Within HSE06 hybrid DFT, Hf₂CN (Pmmn) is found to have a density of states within about 0.2 eV of the Fermi level of 0.148 states/eV per atom.
ScRu₂P₂ (I4/mmm) was studied in HSE06 hybrid DFT, where its density of states within about 0.2 eV of the Fermi level equals 0.299 states/eV per atom.
Within DFT (PBEsol), Mn₂CoGe (F4̄3m) ([110]–[001] shear strain: +4.5%) (remark: doubtful) is found to have a density of states within about 0.2 eV of the Fermi level of 0.825 states/eV per atom, a mean Fermi velocity of 1.256 10⁵ m/s, a spin polarisation near the Fermi level of 96.88 %, a largest spin moment on one atom of 2.616 μB, an energy relative to the unstrained cell of 10.34 meV/atom and a shear stress of 6.580 GPa.
Within DFT-LDA, MoNi₃ (R3̄m) is found to have a density of states within about 0.2 eV of the Fermi level of 1.623 states/eV per atom, a mean Fermi velocity of 2.369 10⁵ m/s, a spin polarisation near the Fermi level of -36.20 % and a largest spin moment on one atom of 0.368 μB.
Within DFT (PBEsol), YCu2Si (P63/mmc) is found to have a density of states within about 0.2 eV of the Fermi level of 0.514 states/eV per atom, a shear modulus (Hill average) of 57.23 GPa, a Young's modulus (Hill average) of 146.1 GPa, an elastic constant C11 of 219.8 GPa, an elastic constant C12 of 93.10 GPa and an elastic constant C13 of 71.88 GPa.
Within LDA+U, BaCo₂Ge₂ (I4/mmm) (lattice parameters set to CaCo₂Ge₂ values) is found to have a density of states within about 0.2 eV of the Fermi level of 0.569 states/eV per atom.
Ca₂HgNSb (P4/mmm) was studied in r2SCAN meta-GGA, where its density of states within about 0.2 eV of the Fermi level equals 0.248 states/eV per atom.
VW (Pm-3m) was studied in HISS, where its density of states within about 0.2 eV of the Fermi level equals 0.721 states/eV per atom, its mean Fermi velocity equals 6.625 10⁵ m/s and its energy relative to the Cmmm structure equals 1.24 meV/atom.
MgSn₂ (P6̄2m) (lattice parameters set to MgIn₂ values) was studied in OFR2 (remark: doubtful), where its density of states within about 0.2 eV of the Fermi level equals 0.460 states/eV per atom.
Within TASK, Hf2N2Te (P63/mmc) is found to have a density of states within about 0.2 eV of the Fermi level of 0.039 states/eV per atom.
Within BEEF-vdW, VTaCB (P6̄m2) is found to have a density of states within about 0.2 eV of the Fermi level of 0.352 states/eV per atom, a mean Fermi velocity of 4.152 10⁵ m/s, a Drude plasma energy (mean over directions) of 3.787 eV, a Drude plasma energy (in the basal plane) of 3.075 eV, a Drude plasma energy (along c) of 4.910 eV and a resistivity times mean free path, ρλ (mean over directions) of 15.84 10⁻¹⁶ Ω m².
Within HSE06 hybrid DFT, YTiNi4Ga2 (P-6m2) (on the lattice of YScNi4Ga2) is found to have a density of states within about 0.2 eV of the Fermi level of 0.620 states/eV per atom.
Within DFT (PBEsol), La₂Zn₃Ge (Pmm2) is found to have a density of states within about 0.2 eV of the Fermi level of 0.930 states/eV per atom, a shear modulus (Hill average) of 35.33 GPa, a Young's modulus (Hill average) of 90.36 GPa, a Drude plasma energy (mean over directions) of 2.967 eV, a resistivity times mean free path, ρλ (mean over directions) of 16.96 10⁻¹⁶ Ω m² and a Poisson's ratio (Hill average) of 0.279.
Within DFT (PBEsol), MnP-type NiGe (uniaxial ε_[010] = +3%, ε⊥ = 0) is found to have a density of states within about 0.2 eV of the Fermi level of 0.316 states/eV per atom and a uniaxial stress, positive in tension of 5.897 GPa.
Within DFT (PBEsol), IrAgCuAl (F4̄3m) (lattice parameters set to IrPdCuAl values) is found to have a density of states within about 0.2 eV of the Fermi level of 0.342 states/eV per atom and a mean Fermi velocity of 7.619 10⁵ m/s.
MgYCu2 (P4/mmm) was studied in SCAN, where its density of states within about 0.2 eV of the Fermi level equals 0.508 states/eV per atom and its mean Fermi velocity equals 6.237 10⁵ m/s.
Within SCAN, ordered Sn₀.₅Ge₀.₂Si₀.₃ (Imm2) (-2.4% (100) biaxial strain, out-of-plane dimension fixed) is found to have a density of states within about 0.2 eV of the Fermi level of 0.095 states/eV per atom.
SrPbCu₂As₂ (P3̄m1) was studied in BEEF-vdW, where its density of states within about 0.2 eV of the Fermi level equals 0.177 states/eV per atom.
Within optB88-vdW, CuAuTe₂ (P3m1) is found to have a density of states within about 0.2 eV of the Fermi level of 0.768 states/eV per atom and a mean Fermi velocity of 4.922 10⁵ m/s.
Within DFT (PBEsol), TiAu₂Cu (P4mm) is found to have a density of states within about 0.2 eV of the Fermi level of 0.838 states/eV per atom, a mean Fermi velocity of 2.308 10⁵ m/s, a spin polarisation near the Fermi level of 23.70 %, an elastic constant C11 of 165.0 GPa, an elastic constant C12 of 165.8 GPa and an elastic constant C13 of 148.9 GPa.
LaHfN₂ (R3̄m) was studied in SCAN+rVV10, where its density of states within about 0.2 eV of the Fermi level equals 0.256 states/eV per atom and its mean Fermi velocity equals 7.339 10⁵ m/s.
PtPd₂In (P4/mmm) was studied in r2SCAN+SOC, where its density of states within about 0.2 eV of the Fermi level equals 0.706 states/eV per atom and its mean Fermi velocity equals 3.852 10⁵ m/s.
Within HSEsol, TiNb₂Mo₃ (Cmmm) is found to have a density of states within about 0.2 eV of the Fermi level of 0.691 states/eV per atom.
YPb₂ (Cmcm) (+1.5% isotropic strain within the (100) plane) was studied in DFT (PBEsol) (remark: doubtful), where its density of states within about 0.2 eV of the Fermi level equals 0.476 states/eV per atom.